Computed values

Ca1 Cu1 Sn2 (P2₁/m) was studied in DFT (r2SCAN), where its absorptive part ε2 of the interband dielectric function averaged from 800 to 2500 nm equals 18. Ta5Al3 (C2/m) was studied in DFT (r2SCAN), where its absorptive part ε2 of the interband dielectric function averaged from 800 to 2500 nm equals 39. Within DFT (r2SCAN), Ga2 Ge4 La3 (C2/m) is found to have an absorptive part ε2 of the interband dielectric function averaged from 800 to 2500 nm of 27. Within DFT (r2SCAN), Au1 Ga2 Pd3 (Ibam) is found to have an absorptive part ε2 of the interband dielectric function averaged from 800 to 2500 nm of 20. Nb2IrZn (Pmmm) was studied in DFT (r2SCAN), where its absorptive part ε2 of the interband dielectric function averaged from 800 to 2500 nm equals 39. Within DFT (r2SCAN), Ga3 La2 Ni1 (Cm) is found to have an absorptive part ε2 of the interband dielectric function averaged from 800 to 2500 nm of 32. Within DFT (r2SCAN), Al1 Mn1 V1 (P4/nmm) is found to have an absorptive part ε2 of the interband dielectric function averaged from 800 to 2500 nm of 30. B2 Ni2 Sm1 (C2/c) was studied in DFT (r2SCAN), where its absorptive part ε2 of the interband dielectric function averaged from 800 to 2500 nm equals 33. Within DFT (r2SCAN), Ni6PdAl (P4/mmm) is found to have an absorptive part ε2 of the interband dielectric function averaged from 800 to 2500 nm of 44. Within DFT (r2SCAN), Ba1 Pt1 Si4 (C2/m) is found to have an absorptive part ε2 of the interband dielectric function averaged from 800 to 2500 nm of 26. Within DFT (r2SCAN), Si2 V3 (P4/mbm) is found to have an absorptive part ε2 of the interband dielectric function averaged from 800 to 2500 nm of 38. Within DFT (r2SCAN), Pd2Ag3Au4 (C2/m) is found to have an absorptive part ε2 of the interband dielectric function averaged from 800 to 2500 nm of 30. Ba4 Pd2 Pt1 (I-42d) was studied in DFT (r2SCAN), where its absorptive part ε2 of the interband dielectric function averaged from 800 to 2500 nm equals 17. Cu5 La4 Sb8 (P4mm) was studied in DFT (r2SCAN), where its absorptive part ε2 of the interband dielectric function averaged from 800 to 2500 nm equals 14. Within DFT (r2SCAN), Nb1 Ni1 Sn1 (P6₃/mmc) is found to have an absorptive part ε2 of the interband dielectric function averaged from 800 to 2500 nm of 39. Ir2 Mg1 Sn1 (P4/mmm) was studied in DFT (r2SCAN), where its absorptive part ε2 of the interband dielectric function averaged from 800 to 2500 nm equals 28. La3 S2 Te1 (P-3m1) was studied in r2SCAN+rVV10, where its absorptive part ε2 of the interband dielectric function averaged from 800 to 2500 nm equals 19. Ni12 P7 Zr2 (P-6) was studied in DFT (r2SCAN), where its absorptive part ε2 of the interband dielectric function averaged from 800 to 2500 nm equals 43. Cu8 In3 Sn1 (R3m) was studied in DFT (r2SCAN), where its absorptive part ε2 of the interband dielectric function averaged from 800 to 2500 nm equals 67. Within r2SCAN+rVV10, Sb1 Sc5 Te4 (I4/m) is found to have an absorptive part ε2 of the interband dielectric function averaged from 800 to 2500 nm of 5.0. Y3Ni4P4 (Immm) was studied in DFT (r2SCAN), where its absorptive part ε2 of the interband dielectric function averaged from 800 to 2500 nm equals 27. Within DFT (r2SCAN), RuIrZn6 (Pmm2) is found to have an absorptive part ε2 of the interband dielectric function averaged from 800 to 2500 nm of 37. Within r2SCAN+rVV10, Ag1 Ba1 Pt1 Sb2 (P4/nmm) is found to have an absorptive part ε2 of the interband dielectric function averaged from 800 to 2500 nm of 23. Ge1 Li1 Zn1 (P-6m2) was studied in DFT (r2SCAN), where its absorptive part ε2 of the interband dielectric function averaged from 800 to 2500 nm equals 13.